Simulation summary

When CdCsSe₃Y [Cmcm, #63] is calculated with vdW-DF3-opt2, the formation energy from the elements is -1.40 eV per atom.

We ran HSE06 on barium-I and found that its length of lattice vector a is 5.118 Å. When it is measured, a = 5.01 Å (bcc, 298 K).

We ran PBE on CInTi₂ MAX phase and found that its C33 is 242 GPa, its C44 is 84.7 GPa and its C66 is 109 GPa.

When K4Nb6O17 [Pna21] is calculated with r²SCAN+D4 (remark: the highest of several in any direction), the longitudinal-optical (LO) phonon frequency at the Brillouin zone center is 942 1/cm.